U2Mn (P6/mmm) by PET-OMat-S (machine-learned potential) → ΔEf 0.0 eV atom⁻¹
GeSc2Te4 (I-4, #82) by PET-MAD-S 1.6 (machine-learned potential) → ΔEf -0.8 eV atom⁻¹
Zn4Sn2Te3Se3 (C2/m) by PET-OMat-S (machine-learned potential) → ΔEf -0.3 eV atom⁻¹
Ga2Si2O7 (C2/m, #12) by TPSS → ΔEf -2.4 eV atom⁻¹
HgLi2SiSSe3 (P1, #1), P1-type order, 50% pairs of dissimilar atoms by GGA-PBEsol → ΔEf -0.7 eV atom⁻¹
intermetallic Sr2Au2InGa5 (C2, #5) by GGA-PBEsol → ΔEf -0.5 eV atom⁻¹
intermetallic Zr2Au4Mg3 (P-3m1, #164) by r²SCAN → ΔEf -0.5 eV atom⁻¹
NaBaAgHfS4 (P-421m) by SCAN (remark: doubtful: it includes the strain energy of another functional's geometry) → ΔEf -1.6 eV atom⁻¹
WMoV4Ti2C4 (Cm, #8) by HSE06 → ΔEf -0.6 eV atom⁻¹
intermetallic MnIr3Al2 (P-3m1, #164) by mBEEF → ΔEf -0.9 eV atom⁻¹
Cu2SnO2Te (Imm2) by GGA-PBEsol (remark: doubtful: it relaxed to a cell whose proportions differ from the given one's by over 8%) → ΔEf -0.4 eV atom⁻¹
Hg2Cd4SeTe5 (Cm, #8) by WC (remark: doubtful: it includes the strain energy of another functional's geometry) → ΔEf -0.3 eV atom⁻¹
Ge7S5Se2 (C2/m, #12) by LDA (remark: doubtful: it includes the strain energy of another functional's geometry) → ΔEf -0.3 eV atom⁻¹
hafnium sulfide HfS (P6_3/mmc, #194) by HSE06 → ΔEf -1.5 eV atom⁻¹
alpha-Ga2O3 by GGA-PBEsol → ΔEf -2.0 eV atom⁻¹ [lab value: Ga2O3 (C2/m): formation enthalpy = -259.9 kcal/mol (298 K)]
CaLi2AsP (Cm, #8) by r²SCAN → ΔEf -1.0 eV atom⁻¹